With r2SCAN on r2SCAN+rVV10 geometries, we obtain for a surface O atom (bonded to 3 Hf; 3.9 Å below the adsorbate-free surface's top heavy atom) beside intact adsorbed Hf(NMe2)4 on am-HfO₂ with a surface OH concentration of 6.7 per nm² (coverage 0.84 per nm²) (remark: one small patch, and a learned potential made the glass; at best metastable, as a reacted form is lower; a bond of the surface opens) a Bader charge of O (ground state) of -1.27 e and a Bader charge of O (with the core hole, counting its charge) of -0.78 e.

Calculations on Sn on Si's site next to a vacancy of Si in alpha-quartz SiO2 (P3221) (charge 0) with DFT (r2SCAN) yield a Bader charge of O (one atom 3.1 Å from the defect's centre) of -1.46 e, a Bader charge of Si (mean over 2 atoms 3.3 Å from the defect's centre) of 3.21 e, a Bader charge of O (mean over 3 atoms 3.6 Å from the defect's centre) of -1.61 e, a Bader charge of Si (one atom 3.6 Å from the defect's centre) of 3.21 e, a Bader charge of Si (one atom 3.9 Å from the defect's centre) of 3.23 e and a Bader charge of O (one atom 3.9 Å from the defect's centre) of -1.61 e.

With r2SCAN on r2SCAN+rVV10 geometries, we obtain for a surface O atom (bonded to H and 2 Al; donating an H bond to O; 2.5 Å below the adsorbate-free surface's top heavy atom) beside intact adsorbed Hf(OMe)4 on am-Al₂O₃ with a surface OH concentration of 7.2 per nm² (coverage 0.90 per nm²) (remark: one small patch, and a learned potential made the glass; the surface is metastable, as it has a lower form; partly dissociated, with a bond stretched by over 18%; a bond of the surface opens) a Bader charge of O (ground state) of -1.54 e and a Bader charge of O (with the core hole, counting its charge) of -0.92 e.